r2SCAN meta-GGA predicts that CGeNTi₃ (P3̄m1, trigonal) has a theoretical energy gap of 0.0 eV. r2SCAN+rVV10 gives RbInS₂ (rubidium indium sulfide) (I4/mcm, tetragonal) a bulk/shear modulus ratio of 1.67, a vl of 3.57 km s⁻¹, a shear wave velocity of 2.06 km s⁻¹, a Debye sound velocity vD of 2.29 km s⁻¹, a Debye temperature TD of 228 K and a theoretical minimum κL of 0.48 W/m-K. r2SCAN meta-GGA predicts that the Rh-Ir-Pt compound Rh₄Ir₄Pt (I4/mmm, tetragonal) has a bulk modulus of 324 GPa. r2SCAN+U gives TlBa₂Cr₂F₁₁ (thallium barium chromium fluoride) (I4/mmm, tetragonal) a magnetic moment of 0.0 μB per atom. r2SCAN+SOC gives Ba₃O₅Sc₂Se (P4/mmm, tetragonal) a VB spin splitting of 0.00 meV, a valence-band spin-splitting coefficient α of 0.00 eV Å, a conduction-band spin splitting of 0.00 meV and a SOC-induced spin-splitting parameter α (conduction band) of 0.00 eV Å. r2SCAN+U gives FeMnO₈P₂ (Pmn2₁, orthorhombic) an enthalpy of formation of -2.3 eV per atom. r2SCAN meta-GGA predicts that the Y-Ta-Ni compound Y₂TaNi₉ (P4/mmm, tetragonal) has an EFG tensor eigenvalue Vzz for Y of -0.74 ×10²¹ V/m², an EFG asymmetry parameter η at the Y site of 0.00, an EFG tensor eigenvalue Vzz for Ta of -3.31 ×10²¹ V/m², an EFG asymmetry parameter η at the Ta site of 0.00, a magnitude of the Ta quadrupole coupling constant of 254 MHz and a highest ν_NQR(Ta) of 54.4 MHz. r2SCAN meta-GGA gives ordered PdZn₂Ga₀.₅Al₀.₅ (P6̄m2, hexagonal) a distance between the nearest palladium and aluminum atoms of 2.45 Å, a distance between the nearest palladium and gallium atoms of 2.45 Å and a distance between the nearest palladium and zinc atoms of 2.58 Å. r2SCAN meta-GGA gives the V-Mn-Ga compound V₁₂MnGa₃ (Pmmm, orthorhombic) an average V Bader charge of 0.39 e, an average Mn Bader charge of -1.09 e and an average Ga Bader charge of -1.18 e. r2SCAN meta-GGA predicts that ZnGa2Al4 (P21/m) has an absorption cross section per unit volume of a small sphere in water from 400 to 700 nm of 2.7 μm²/μm³ and an absorption cross section per unit volume of a small sphere in water from 700 to 1350 nm of 0.64 μm²/μm³. r2SCAN meta-GGA gives SeSiY₂ (C2/c, monoclinic) an avg. Bader vol. (Y) of 16.1 Å3, an avg. Bader vol. (Si) of 34.6 Å3 and an avg. Bader vol. (Se) of 32.5 Å3. r2SCAN+SOC gives Cs2Pb(CO3)2 (R-3m) a VB spin splitting of 0.00 meV, a valence-band spin-splitting coefficient α of 0.00 eV Å, a conduction-band spin splitting of 0.00 meV and a SOC-induced spin-splitting parameter α (conduction band) of 0.00 eV Å. r2SCAN meta-GGA gives PdPt5Ga2 (Pbam) an average Pd Bader charge of -0.08 e, an average Pt Bader charge of -0.37 e and an average Ga Bader charge of 0.95 e. HSE06 hybrid DFT predicts that Sr₂TiF₇ (strontium titanium fluoride) (P2₁/c, monoclinic) has a magnitude of the largest Ti magnetic moment within atomic spheres of 0.73 μB. r2SCAN+U gives Ac₆PuO₁₂ (actinium plutonium oxide) (R3̄, rhombohedral) an Ac 6d PDOS per atom integrated over occupied states of 1.1, a normalized first moment of the occupied Ac 6d projected density of states about the VBM of -2.01 eV, an Ac 5f PDOS per atom integrated over occupied states of 0.4, a normalized first moment of the occupied Ac 5f projected density of states about the VBM of -1.38 eV, a Pu 6d PDOS per atom integrated over occupied states of 1.6 and a normalized first moment of the occupied Pu 6d projected density of states about the VBM of -3.24 eV. r2SCAN+U+rVV10 gives C₈H₁₈N₂O₁₂Se₂V₂ (P1̄, triclinic) a fractional change in magnetic moment per fractional change in volume of 0.10 and a modulus of hydrostatic compression of 21.9 GPa.